Computed values

m-zirconium(IV) oxide, Ir_{Zr} center, q = 0, S = 1/2, approximately C1 symmetry / PBEsol on HSE06 geometries / net spin on all the Ir atoms 0.66 electrons / net spin on all the O atoms 0.31 electrons / net spin on all the Zr atoms 0.03 electrons
rutile titanium(IV) oxide (P4₂/mnm, tetragonal), Ir_{Ti} center, charge +1, S = 1, approximately D2h symmetry / DD-PBE0 on HSE06 geometries / net spin on all the Ir atoms 1.10 electrons / net spin on all the O atoms 0.87 electrons / net spin on all the Ti atoms 0.02 electrons